{"compound": "ZnNbF₆", "space_group": "P2₁", "method": "DFT (r2SCAN)", "ΔEf [eV atom⁻¹]": -2.95}